cyclo[CCCHCHCCHCHCH] adsorbed on Rh(111) by rev-vdW-DF2 -> shortest bond from adsorbate C to surface Rh 1.99 Å, longest C-C bond length within the adsorbate 1.48 Å